DFT results

With r²SCAN+rVV10, we obtain for the reaction Sn-O + H2O → Sn-OH + H-O of one molecule with one Sn-O bond in amorphous phase of SnO2 (at one 1.93 Å bond picked for a low transition state, with the attacked Sn bonded to 5 O, and the leaving O to 2 Sn at an angle of 128° to the bond, before the molecule comes) (remark: a learned potential made the glass) a Bader charge on Sn at the site of attack of 2.50 e and a q_Bader(leaving O) of -1.23 e.